Simulation summary

formula; symmetry; theory; result
Ta3Co3Rh2; Amm2; hybrid DFT (HSE06); calculated band gap 0.00 eV
ZrInSeS; R3m; optB88-vdW; "DOS near EF (about ±0.2 eV) 0.506 states/eV per atom; average electron speed at the Fermi level 4.295 10⁵ m/s"